Formula, Case, Theory, Remark, Mean ICOHP for F-Mg pairs where the added F binds to 3 Mg [eV], Mean F-Mg bond order (ICOBI) for added F bonded to 3 Mg
"hydroxylated MgO(111), with 13.1 bridging OH per nm², after replacing 3.3 OH per nm² by F", 0.92 nm² cell, r²SCAN+rVV10, from a provisional projection, -1.27, 0.10